Simulation summary

PBEsol predicts that orthorhombic FeMnNi2 (space group Pmmm) has an energy of formation of -0.05 eV per atom.

r2SCAN gives monoclinic GeHfSi7Ti7 (space group Pm) an energy of formation of -0.78 eV per atom.